Computed values

With LAK, we obtain for orthorhombic CrInO6Sc (Fmm2) (remark: doubtful: it includes the strain energy of another functional's geometry) an In2CrO6–Sc2CrO6 mixing energy (I-42m endmembers as reference) of 14.53 meV per atom.